DFT results

With HSE06 with spin–orbit coupling, we obtain for an In₀.₅₆₂₅Al₀.₄₃₇₅As₀.₇₅P₀.₂₅/In₀.₄₃₇₅Al₀.₅₆₂₅As₀.₇₅P₀.₂₅ heterostructure on a (001) In₀.₂₅Ga₀.₇₅As substrate an electron barrier from the first layer into the second of 0.179 eV, a hole barrier from the first layer into the second of 0.0998 eV, a calculated first layer's gap of 1.57 eV and a calculated second layer's gap of 1.85 eV. Calculations on a tetragonal Ca₄Sb₂O(001)/rock-salt NaI(100) stack with r²SCAN+rVV10 yield a work of separation of 0.650 J/m², a shortest distance across of 3.15 Å and an interface dipole of 0.0774 eV.